At the r²SCAN level, RhCu4 [R-3m] shows a mean surface energy of the equilibrium morphology of 1.734 J/m², a flatness of the Wulff construction of 1, an elongation of the Wulff shape of 1, a particle sphericity from the Wulff construction of 0.94 and a 5 nm particle formation energy of 0.195 eV/atom.
According to r²SCAN+rVV10, Rb2Zr3Te6 [C2/m] has a mean surface energy of the equilibrium morphology of 0.41 J/m², an area fraction of the dominant facet family in the Wulff shape of 25 %, a flatness of the Wulff construction of 1.01, an elongation of the Wulff shape of 1.03, a particle sphericity from the Wulff construction of 0.92 and a 5 nm particle formation energy of -1.059 eV/atom.